crystal & space group & system & functional & remark & result \\
\hline
Bi3In3Ni4 & Pm & - & PBEsol+DMFT & - & largest screened d-shell local moment in the paramagnetic phase 0.071 Bohr magnetons; highest instantaneous on-site magnetic moment of the d electrons 0.956 Bohr magnetons \\
ilmenite-type NbLiO3 & R-3 & - & PBEsol+DMFT & - & largest screened d-shell local moment in the paramagnetic phase 0.051 Bohr magnetons; highest instantaneous on-site magnetic moment of the d electrons 1.366 Bohr magnetons \\
trilayer nickelate Ni3La4O8 & - & - & PBEsol+DMFT & - & largest screened d-shell local moment in the paramagnetic phase 0.487 Bohr magnetons; highest instantaneous on-site magnetic moment of the d electrons 1.055 Bohr magnetons \\
NiMgSi3 & I4mm & - & PBEsol+DMFT & - & largest screened d-shell local moment in the paramagnetic phase 0.026 Bohr magnetons; highest instantaneous on-site magnetic moment of the d electrons 0.935 Bohr magnetons \\
LaCu7O12 & Im-3 & neutral Cu vacancy (6-fold site), 40-atom cell & PBEsol+DMFT & - & largest screened d-shell local moment in the paramagnetic phase 0.166 Bohr magnetons; highest instantaneous on-site magnetic moment of the d electrons 0.988 Bohr magnetons \\
ScFe2Al4 & I4/mmm & - & PBEsol+DMFT & - & largest screened d-shell local moment in the paramagnetic phase 1.215 Bohr magnetons; highest instantaneous on-site magnetic moment of the d electrons 2.042 Bohr magnetons \\
Ni2Co2Fe & R-3m & - & PBEsol+DMFT & - & largest screened d-shell local moment in the paramagnetic phase 1.929 Bohr magnetons; highest instantaneous on-site magnetic moment of the d electrons 2.441 Bohr magnetons \\
V4PS8 & F-43m & - & PBEsol+DMFT & - & largest screened d-shell local moment in the paramagnetic phase 0.562 Bohr magnetons; highest instantaneous on-site magnetic moment of the d electrons 1.869 Bohr magnetons \\
Pt9Fe2Sc & P4/mmm & Co replacing Pt (site 4 of 4), Co doping level: 11.1% & PBEsol+DMFT & not the ground state & largest screened d-shell local moment in the paramagnetic phase 2.908 Bohr magnetons; highest instantaneous on-site magnetic moment of the d electrons 3.045 Bohr magnetons \\
Pt2TiSe3Te3 & P3m1 & Cl replacing Te (site 3 of 3), site fraction 1/12 & PBEsol+DMFT & - & largest screened d-shell local moment in the paramagnetic phase 0.455 Bohr magnetons; highest instantaneous on-site magnetic moment of the d electrons 1.513 Bohr magnetons \\
NiSrGe3 & I4mm & - & PBEsol+DMFT & - & largest screened d-shell local moment in the paramagnetic phase 0.021 Bohr magnetons; highest instantaneous on-site magnetic moment of the d electrons 0.968 Bohr magnetons; quasiparticle mass enhancement factor m*/mb 1.073 \\
AlGaNi2Co2Ti2 & P-4m2 & neutral Al monovacancy, 32-site supercell & PBEsol+DMFT & - & largest screened d-shell local moment in the paramagnetic phase 0.458 Bohr magnetons; highest instantaneous on-site magnetic moment of the d electrons 1.597 Bohr magnetons \\
Co2TiP2 & P-3m1 & - & PBEsol+DMFT & - & largest screened d-shell local moment in the paramagnetic phase 0.155 Bohr magnetons; highest instantaneous on-site magnetic moment of the d electrons 1.605 Bohr magnetons; quasiparticle mass enhancement factor m*/mb 1.255 \\
orthorhombic TiLaO3 & Pnma & F replacing O (5-fold site), F doping level: 4.17% & PBEsol+DMFT & - & largest screened d-shell local moment in the paramagnetic phase 0.510 Bohr magnetons; highest instantaneous on-site magnetic moment of the d electrons 1.389 Bohr magnetons \\
Sn2RuY & Cmcm & - & PBEsol+DMFT & - & largest screened d-shell local moment in the paramagnetic phase 0.037 Bohr magnetons; highest instantaneous on-site magnetic moment of the d electrons 1.435 Bohr magnetons; quasiparticle mass enhancement factor m*/mb 1.080 \\
Co2TiGe (110) & Fm-3m & 8.2 Å slab & PBEsol+DMFT & - & largest screened d-shell local moment in the paramagnetic phase 0.320 Bohr magnetons; highest instantaneous on-site magnetic moment of the d electrons 1.593 Bohr magnetons; quasiparticle mass enhancement factor m*/mb 1.482 \\